Calculated properties

* Al<sub>4</sub>GaSb<sub>5</sub> (R3m): DFT (PBEsol) enthalpy of formation -0.12 eV/atom
* Cu<sub>3</sub>Ca<sub>2</sub>O<sub>4</sub>Cl<sub>2</sub> (I4/mmm): DFT (PBEsol) electronic density of states near the Fermi level (within about 0.4 eV) 0.258 states/eV per atom, near-E<sub>F</sub> spin polarization -1.83 %, maximum site-projected spin moment 0.408 μ_B
* Al<sub>3</sub>Cu<sub>4</sub> (C2/m), +2% biaxial strain in the (001) plane, other dimensions held: PET-OMat-S (machine-learned potential) strain energy E<sub>s</sub> 8.078 meV/atom, average of the two in-plane principal stresses (tension taken as positive) 4.749 GPa
* Cd<sub>2</sub>Cl<sub>3</sub>Br (P3m1): DFT-LDA conduction-band effective mass 0.32 m₀